{"formula": "orthorhombic NiGe", "sg": "Pnma", "case": "(001) surface, 11.5 Å film", "xc": "LDA", "work function [eV]": 4.49}
{"formula": "WPt3 (100) surface", "sg": "I4/mmm", "case": "5.9 Å film", "xc": "PBE", "density of states within about 0.2 eV of the Fermi level [states/eV per atom]": 0.973}
{"formula": "Rh2CdPb3", "sg": "Fmm2", "xc": "MACE-MPA-0 (machine-learned potential)", "volume [Å³ per atom]": 22.0}
{"formula": "InSn3", "sg": "I4/mmm", "xc": "r²SCAN", "remark": "doubtful", "energy of mixing from In and Sn in the I4/mmm structure [meV/atom]": 0.836}